Calculated properties

crystal  symmetry  functional  result
PdPb2  I4/mcm, No. 140  B3LYP  formation enthalpy -0.27 eV atom⁻¹
rutile OsO2  -  B3LYP  spin contribution to the Os magnetic moment 0.86 μB